## HfS$_{2}$(0001) (P-3m1)/ZrO$_{2}$(111) (Fm-3m) stack
r2SCAN+rVV10 with HSE06 band edges results
valence offset (film less substrate): 0.514 eV
conduction offset (film less substrate): -2.63 eV

## ZnS(110) (F-43m)/K$_{2}$PtS$_{2}$(001) (Immm) stack, coincidence cell 3
r2SCAN+rVV10 with HSE06 band edges results
valence offset (film less substrate): -3.09 eV
conduction offset (film less substrate): -2.09 eV

## SiO$_{2}$ (Pn-3m)
r2SCAN results
magnetic moment: 0.00 μB/atom

## Pa-3 RuS2(100) on Pnnm FeP2(101)
r2SCAN+rVV10 with HSE06 band edges results
valence offset (film less substrate): -0.677 eV
conduction offset (film less substrate): -0.542 eV